First-principles data

crystal  symmetry  theory  result
Pd2Ba3As2  Immm  r²SCAN+rVV10  absorptive part of the interband relative permittivity at 0.5 eV 2.3; absorptive part of the interband relative permittivity at 0.75 eV 4.4; absorptive part of the interband relative permittivity at 1 eV 8.9; absorptive part of the interband relative permittivity at 1.25 eV 10; absorptive part of the interband relative permittivity at 1.5 eV 10; absorptive part of the interband relative permittivity at 2 eV 12
Hf4ON  P2_1/c  r2SCAN meta-GGA  absorptive part of the interband relative permittivity at 3 eV 11; absorptive part of the interband relative permittivity at 5 eV 7.7
Ir2AlB2  I4/mmm  r2SCAN meta-GGA  absorptive part of the interband relative permittivity at 0.5 eV 12; absorptive part of the interband relative permittivity at 0.75 eV 9.0; absorptive part of the interband relative permittivity at 1 eV 9.2; absorptive part of the interband relative permittivity at 1.25 eV 6.1; absorptive part of the interband relative permittivity at 1.5 eV 4.9; absorptive part of the interband relative permittivity at 2 eV 4.0
Y6Si2BiTe3  C2/m  r²SCAN+rVV10  absorptive part of the interband relative permittivity at 3 eV 9.1; absorptive part of the interband relative permittivity at 5 eV 10
PtTi2N  R-3m  r2SCAN meta-GGA  absorptive part of the interband relative permittivity at 0.5 eV 63; absorptive part of the interband relative permittivity at 0.75 eV 70; absorptive part of the interband relative permittivity at 1 eV 47; absorptive part of the interband relative permittivity at 1.25 eV 27; absorptive part of the interband relative permittivity at 1.5 eV 25; absorptive part of the interband relative permittivity at 2 eV 15
GaAuNi3La  P2/m  r2SCAN meta-GGA  absorptive part of the interband relative permittivity at 0.5 eV 84; absorptive part of the interband relative permittivity at 0.75 eV 52; absorptive part of the interband relative permittivity at 1 eV 41; absorptive part of the interband relative permittivity at 1.25 eV 31; absorptive part of the interband relative permittivity at 1.5 eV 25; absorptive part of the interband relative permittivity at 2 eV 19
Ni2Hf2Sb  P4/mbm  r2SCAN meta-GGA  absorptive part of the interband relative permittivity at 0.5 eV 23; absorptive part of the interband relative permittivity at 0.75 eV 38; absorptive part of the interband relative permittivity at 1 eV 56; absorptive part of the interband relative permittivity at 1.25 eV 43; absorptive part of the interband relative permittivity at 1.5 eV 28; absorptive part of the interband relative permittivity at 2 eV 23
ScYPTe  R3m  r2SCAN meta-GGA  absorptive part of the interband relative permittivity at 0.5 eV 0.00; absorptive part of the interband relative permittivity at 0.75 eV 0.01; absorptive part of the interband relative permittivity at 1 eV 1.3; absorptive part of the interband relative permittivity at 1.25 eV 6.5; absorptive part of the interband relative permittivity at 1.5 eV 9.0; absorptive part of the interband relative permittivity at 2 eV 11
Cu2ZrGe2  I4/mmm  r2SCAN meta-GGA  absorptive part of the interband relative permittivity at 0.5 eV 57; absorptive part of the interband relative permittivity at 0.75 eV 43; absorptive part of the interband relative permittivity at 1 eV 35; absorptive part of the interband relative permittivity at 1.25 eV 31; absorptive part of the interband relative permittivity at 1.5 eV 28; absorptive part of the interband relative permittivity at 2 eV 20
Pt7TiCa2P3  I-4m2  r2SCAN meta-GGA  absorptive part of the interband relative permittivity at 0.5 eV 33; absorptive part of the interband relative permittivity at 0.75 eV 37; absorptive part of the interband relative permittivity at 1 eV 27; absorptive part of the interband relative permittivity at 1.25 eV 28; absorptive part of the interband relative permittivity at 1.5 eV 30; absorptive part of the interband relative permittivity at 2 eV 22
Zn3Ag2  I4/mmm  r2SCAN meta-GGA  absorptive part of the interband relative permittivity at 3 eV 11; absorptive part of the interband relative permittivity at 5 eV 2.6
InCuRhSc  F-43m  r2SCAN meta-GGA  absorptive part of the interband relative permittivity at 3 eV 15; absorptive part of the interband relative permittivity at 5 eV 6.2
Ga3PdY3  C2/m  r2SCAN meta-GGA  absorptive part of the interband relative permittivity at 0.5 eV 52; absorptive part of the interband relative permittivity at 0.75 eV 47; absorptive part of the interband relative permittivity at 1 eV 38; absorptive part of the interband relative permittivity at 1.25 eV 27; absorptive part of the interband relative permittivity at 1.5 eV 20; absorptive part of the interband relative permittivity at 2 eV 12
TiPtAl  P-62m  r2SCAN meta-GGA  absorptive part of the interband relative permittivity at 3 eV 13; absorptive part of the interband relative permittivity at 5 eV 12
Zn8Ir  I4/mmm  r2SCAN meta-GGA  absorptive part of the interband relative permittivity at 0.5 eV 39; absorptive part of the interband relative permittivity at 0.75 eV 47; absorptive part of the interband relative permittivity at 1 eV 41; absorptive part of the interband relative permittivity at 1.25 eV 37; absorptive part of the interband relative permittivity at 1.5 eV 31; absorptive part of the interband relative permittivity at 2 eV 18
GaZn2CoLa  P4/mmm  r2SCAN meta-GGA  absorptive part of the interband relative permittivity at 3 eV 16; absorptive part of the interband relative permittivity at 5 eV 8.9
Ga3Au4AgCa2  P-4m2  r2SCAN meta-GGA  absorptive part of the interband relative permittivity at 0.5 eV 83; absorptive part of the interband relative permittivity at 0.75 eV 44; absorptive part of the interband relative permittivity at 1 eV 28; absorptive part of the interband relative permittivity at 1.25 eV 23; absorptive part of the interband relative permittivity at 1.5 eV 22; absorptive part of the interband relative permittivity at 2 eV 11
PtRhCa  Imma  r2SCAN meta-GGA  absorptive part of the interband relative permittivity at 0.5 eV 48; absorptive part of the interband relative permittivity at 0.75 eV 63; absorptive part of the interband relative permittivity at 1 eV 51; absorptive part of the interband relative permittivity at 1.25 eV 44; absorptive part of the interband relative permittivity at 1.5 eV 37; absorptive part of the interband relative permittivity at 2 eV 19
HfMg14Ca  P-6m2  r2SCAN meta-GGA  absorptive part of the interband relative permittivity at 0.5 eV 176; absorptive part of the interband relative permittivity at 0.75 eV 76; absorptive part of the interband relative permittivity at 1 eV 52; absorptive part of the interband relative permittivity at 1.25 eV 41; absorptive part of the interband relative permittivity at 1.5 eV 30; absorptive part of the interband relative permittivity at 2 eV 16
CeCa2Tl3Se6  C2/m  r²SCAN+rVV10  absorptive part of the interband relative permittivity at 0.5 eV 5.7; absorptive part of the interband relative permittivity at 0.75 eV 4.9; absorptive part of the interband relative permittivity at 1 eV 4.6; absorptive part of the interband relative permittivity at 1.25 eV 6.7; absorptive part of the interband relative permittivity at 1.5 eV 6.4; absorptive part of the interband relative permittivity at 2 eV 5.6
BaRhIr2Ga4  R-3m  r2SCAN meta-GGA  absorptive part of the interband relative permittivity at 3 eV 11; absorptive part of the interband relative permittivity at 5 eV 5.6
ZnCo2Ti  Fm-3m  r2SCAN meta-GGA  absorptive part of the interband relative permittivity at 0.5 eV 47; absorptive part of the interband relative permittivity at 0.75 eV 28; absorptive part of the interband relative permittivity at 1 eV 28; absorptive part of the interband relative permittivity at 1.25 eV 25; absorptive part of the interband relative permittivity at 1.5 eV 26; absorptive part of the interband relative permittivity at 2 eV 21
Co2NiPt  I-4m2  r2SCAN meta-GGA  absorptive part of the interband relative permittivity at 0.5 eV 77; absorptive part of the interband relative permittivity at 0.75 eV 49; absorptive part of the interband relative permittivity at 1 eV 44; absorptive part of the interband relative permittivity at 1.25 eV 37; absorptive part of the interband relative permittivity at 1.5 eV 30; absorptive part of the interband relative permittivity at 2 eV 25
CuNi4Y2Sb3  P-4m2  r2SCAN meta-GGA  absorptive part of the interband relative permittivity at 3 eV 10; absorptive part of the interband relative permittivity at 5 eV 7.5
In4Au3RhBa2  P-4m2  r2SCAN meta-GGA  absorptive part of the interband relative permittivity at 0.5 eV 80; absorptive part of the interband relative permittivity at 0.75 eV 48; absorptive part of the interband relative permittivity at 1 eV 35; absorptive part of the interband relative permittivity at 1.25 eV 21; absorptive part of the interband relative permittivity at 1.5 eV 22; absorptive part of the interband relative permittivity at 2 eV 14
niobium disulfide (NbS2)  R-3m  r²SCAN+rVV10  absorptive part of the interband relative permittivity at 0.5 eV 1.0; absorptive part of the interband relative permittivity at 0.75 eV 4.9; absorptive part of the interband relative permittivity at 1 eV 11; absorptive part of the interband relative permittivity at 1.25 eV 11; absorptive part of the interband relative permittivity at 1.5 eV 10; absorptive part of the interband relative permittivity at 2 eV 5.5
GaHgCs2I3  Immm  r²SCAN+rVV10  absorptive part of the interband relative permittivity at 0.5 eV 9.7; absorptive part of the interband relative permittivity at 0.75 eV 5.7; absorptive part of the interband relative permittivity at 1 eV 3.8; absorptive part of the interband relative permittivity at 1.25 eV 2.2; absorptive part of the interband relative permittivity at 1.5 eV 1.9; absorptive part of the interband relative permittivity at 2 eV 1.2
BiSnIn5  P4/mmm  r2SCAN meta-GGA  absorptive part of the interband relative permittivity at 3 eV 8.1; absorptive part of the interband relative permittivity at 5 eV 2.0
V4W3Mo  Pmmm  r2SCAN meta-GGA  absorptive part of the interband relative permittivity at 3 eV 21; absorptive part of the interband relative permittivity at 5 eV 20
TiSiS  P4/nmm  r2SCAN meta-GGA  absorptive part of the interband relative permittivity at 0.5 eV 15; absorptive part of the interband relative permittivity at 0.75 eV 6.1; absorptive part of the interband relative permittivity at 1 eV 10; absorptive part of the interband relative permittivity at 1.25 eV 15; absorptive part of the interband relative permittivity at 1.5 eV 15; absorptive part of the interband relative permittivity at 2 eV 20
L12 Tl3Yb  -  r2SCAN meta-GGA  absorptive part of the interband relative permittivity at 3 eV 4.2; absorptive part of the interband relative permittivity at 5 eV 5.3
BaMg3Pt  Pm-3m  r2SCAN meta-GGA  absorptive part of the interband relative permittivity at 0.5 eV 20; absorptive part of the interband relative permittivity at 0.75 eV 16; absorptive part of the interband relative permittivity at 1 eV 7.4; absorptive part of the interband relative permittivity at 1.25 eV 5.8; absorptive part of the interband relative permittivity at 1.5 eV 8.2; absorptive part of the interband relative permittivity at 2 eV 15